Compound & Symmetry & Functional & Remark & E − E(Pmm2 order, 44% unlike pairs) [meV per atom] \\
\hline
W$_{2}$MoCrC$_{4}$ & Cm & WC & doubtful: it includes the strain energy of another functional's geometry & -3.868 \\